Simulation summary

- soddyite (U2SiO8·2H2O): DFT (r2SCAN) bulk modulus B 61 GPa
- Ti2MnGa [P4/mmm]: DFT (r2SCAN) imaginary part of the dielectric constant due to interband transitions at 3 eV 28, imaginary part of the dielectric constant due to interband transitions at 5 eV 9.2
- LaAc(AsO4)2 [I-4m2]: DFT (r2SCAN) bandgap (r2SCAN, SOC not included) 4.75 eV
- V2RhIr3 [Cmmm]: DFT (r2SCAN) Fermi-level DOS projected onto V 3d orbitals (per eV per V atom) 0.88, Fermi-level DOS projected onto Rh 4d orbitals (per eV per Rh atom) 0.50, Fermi-level DOS projected onto Ir 5d orbitals (per eV per Ir atom) 0.43
- C12H16F6N2O4V2 [P-1]: r2SCAN+rVV10 shifted to the HSE06 gap lowest photon energy with direct absorption coefficient α_dir ≥ 1 μm⁻¹ 2.99 eV, calculated absorption edge offset above E_g 0.04 eV, lowest photon energy with direct absorption coefficient α_dir ≥ 10 μm⁻¹ 4.80 eV, α_dir(589 nm) 0.00 per μm, ideal solar cell efficiency for a 0.5 μm thick absorber with direct absorption only 0.8 %
- PdAuGe2 [P21/m]: DFT (r2SCAN) 400–700 nm absorption cross section per volume of a sphere in water in the small-particle limit 14 μm²/μm³, 700–1350 nm absorption cross section per volume of a sphere in water in the small-particle limit 3.5 μm²/μm³
- K2Y4Sn2S11 [P4/ncc]: r2SCAN+rVV10 electron effective mass m_n* (density of states) 0.99 m0, effective density of states for electrons at T = 300 K 2.5e+19 cm⁻³, energy separation to the next conduction band 0.00 eV, hole effective mass m_h* 1.9 m0, density-of-states mass m_d* for holes 2.0 m0, N_v at 300 K 7.3e+19 cm⁻³
- α-Zn3(PO4)2 [C2/c]: DFT (r2SCAN) bulk modulus divided by modulus of rigidity 1.68, longitudinal sound velocity 4.22 km s⁻¹, v_t 2.43 km s⁻¹, average acoustic velocity 2.70 km s⁻¹, θ_D 343 K, κ_ph,min 0.92 W/(m·K)
- RbAgTiCl6 [P312]: r2SCAN+SOC spin splitting ΔE_VB 31 meV, linear-in-k valence-band spin-splitting parameter 0.13 eV Å, conduction-band spin splitting 0.00 meV
- Na2YF6 [P-62m]: DFT (r2SCAN) imaginary part of the dielectric constant due to interband transitions at 3 eV 0.01, imaginary part of the dielectric constant due to interband transitions at 5 eV 0.00
- Nb3MnRu4 [Pmmm]: DFT (r2SCAN) bulk modulus B 232 GPa
- Ti3Ru4Al [I4/mmm]: DFT (r2SCAN) imaginary part of the dielectric constant due to interband transitions at 3 eV 29, imaginary part of the dielectric constant due to interband transitions at 5 eV 12
- Ca4C3S [R3m]: r2SCAN+rVV10 calculated band-gap energy 0.0 eV
- Nb12Al3Sn [Pmmm]: DFT (r2SCAN) reflectance at 450 nm 55 %, reflectance at 550 nm 58 %, reflectance at 633 nm 59 %, reflectance at 650 nm 59 %
- GaAm3O6 [Cmc21]: DFT (r2SCAN) number of electrons in occupied 5f states per Am atom 6.2, occupied Am 5f band centre relative to the VBM -1.00 eV, number of electrons in occupied 2p states per O atom 4.8, occupied O 2p band centre relative to the VBM -4.28 eV
- Mg3PtH6 [Cmc21]: DFT (r2SCAN) electron effective mass m* 1.10 m0
- Mg14NiCoO16 [Pmmm]: r2SCAN+U shifted to the HSE06 gap lowest photon energy with direct absorption coefficient α_dir ≥ 1 μm⁻¹ 5.11 eV, calculated absorption edge offset above E_g 0.48 eV, lowest photon energy with direct absorption coefficient α_dir ≥ 10 μm⁻¹ 5.36 eV, α_dir(589 nm) 0.00 per μm, ideal solar cell efficiency for a 0.5 μm thick absorber with direct absorption only 0.0 %
- PtIn3 [Cmcm]: DFT (r2SCAN) imaginary part of the dielectric constant due to interband transitions at 0.5 eV 61, imaginary part of the dielectric constant due to interband transitions at 0.75 eV 53, imaginary part of the dielectric constant due to interband transitions at 1 eV 52, imaginary part of the dielectric constant due to interband transitions at 1.25 eV 45, imaginary part of the dielectric constant due to interband transitions at 1.5 eV 47, imaginary part of the dielectric constant due to interband transitions at 2 eV 28
- C6H6ClN3O2 [Pc]: r2SCAN+rVV10 calculated band-gap energy 3.3 eV
- PmScS3 [Pnma]: DFT (r2SCAN) mean Bader atomic volume of promethium 18.3 Å3, mean Bader atomic volume of scandium 9.9 Å3, mean Bader atomic volume of sulfur 27.4 Å3
- Bi4SiSe7 [P-3m1]: r2SCAN+rVV10 shear modulus μ 22.7 GPa, elastic modulus (E) 56.3 GPa, Poisson ratio 0.24, theoretical density 7.11 g cm⁻³, bulk modulus of elasticity 33.3 GPa, universal anisotropy index A^U 1.3
- Mg3Rh2Ag3 [P-62m]: DFT (r2SCAN) imaginary part of the dielectric constant due to interband transitions at 3 eV 11, imaginary part of the dielectric constant due to interband transitions at 5 eV 4.0
- La6PdAg2 [Amm2]: DFT (r2SCAN) E_form -0.3 eV/atom
- Cs3La2CeSe6 [C2/m]: r2SCAN+rVV10 E_form -2.1 eV/atom